Simulation summary

Q: What does PBE0 give for Ga3AlSb2As2 (Pm) (remark: doubtful: it includes the strain energy of another functional's geometry)?
A: The E_mix (ref. Ga₃AlAs₄ and Ga₃AlSb₄, both Pm) is 24.02 meV/atom.